DFT results

amorphous Si40C44H60 (SiC:H, [H] = 42 at.%), reaction Si-Si + H2O → Si-OH + H-Si of one molecule with one Si-Si bond, at one 2.4 Å bond picked for a low transition state, with the attacked Si bonded to 3 C and 1 Si, and the leaving Si to 3 C and 1 Si at angles of 96°, 101° and 118° to the bond, with the molecule beside it, before it reacts
functional: r2SCAN+rVV10
remark: the glass is a bond-switching model
d(Si_attacked–Si_leaving): 2.40 angstrom
Si(attacked)–O(molecule) distance: 4.24 angstrom
r(O_mol···H_transferred): 0.97 angstrom
Si(leaving)–H(transferred) distance: 4.60 angstrom